First-principles data

AcZnAsO (P4/nmm), (100) surface, 6.2 Å film by HSE => CBM depth below vacuum 2.56 eV
LaO8Sr2Y (Cm, #8) by M11-L => theoretical bandgap 0.00 eV
TaGe (P213) by SevenNet-l3i5 (machine-learned potential) => ΔE_f -0.26 eV per atom
MoSiTi (P-62m, #189) by HSE12s => theoretical bandgap 0.00 eV
CdHg4SSe4 (Imm2, #44), neutral vacant Se site (site 3 of 4), 30-atom supercell, referenced to the pure elements by r²SCAN => energy of formation 1.94 eV
Bi2S2Te (R-3m, #166), 2D sheet, 3 layers thick by HSE06+D3 => average nearest-neighbor distance ⟨d_NN⟩ 2.830 angstrom, z_max − z_min of the atomic positions 26.71 angstrom, mean interlayer d-spacing 9.868 angstrom
MgNi6As4 (P-6m2) by GGA-PBEsol => near-Fermi-level density of states (DOS, window half-width ≈ 0.4 eV) 0.565 states/eV per atom
Mo3Se4Te4V (P3m1, #156), S-for-Te substitution (site 4 of 4), S doping level: 25% by mBEEF => net spin magnetic moment per cell 0.997 Bohr magnetons, maximum spin magnetic moment on a single atom 1.222 Bohr magnetons
AlInZr4 (Amm2, #38) by r²SCAN+SOC => theoretical bandgap 0.00 eV
InPd14Zr (P4/mmm, #123), neutral vacant Pd site (site 1 of 5), 32-atom supercell, referenced to the pure elements by r²SCAN => energy of formation 1.55 eV
C3Ru2Ti5 (R-3m, #166), neutral vacant C site (site 1 of 2), 40-atom supercell, referenced to the pure elements by SevenNet-0 (machine-learned potential) => energy of formation 1.82 eV
Co2FeNi4Pt (P4/mmm, #123), Ag-for-Pt substitution, 1 out of 4 by GGA-PBEsol => near-Fermi-level density of states (DOS, window half-width ≈ 0.4 eV) 1.143 states/eV per atom, spin polarization near E_F -59.41 %, net spin magnetic moment per cell 35.95 Bohr magnetons, maximum spin magnetic moment on a single atom 2.773 Bohr magnetons
LaBi2Sb2 (Cmcm), (001) surface, 9.5 Å film by DFT-LDA (remark: doubtful) => near-Fermi-level density of states (DOS, window half-width ≈ 0.2 eV) 0.358 states/eV per atom
Fe6SiSn (P4/mmm, #123) by PBEsol+DMFT => largest persistent d-electron local moment in the paramagnet 2.388 Bohr magnetons, maximum equal-time d-shell moment 2.628 Bohr magnetons
Co4Fe3Ge2(0001) surface (P-3m1, #164), 7.4 Å thick layer by r²SCAN => average nearest-neighbor distance ⟨d_NN⟩ 2.358 angstrom, geometric slab thickness excluding atomic radii 6.242 angstrom, shortest interatomic distance 2.341 angstrom
delafossite AgInO2, Rh-for-In substitution, 1 out of 7 by r²SCAN => unit-cell parameter a 3.255 angstrom, lattice parameter c 18.89 angstrom, mean dopant–neighbour distance over the 6 closest atoms 2.059 angstrom, volume change per atom -2.034 %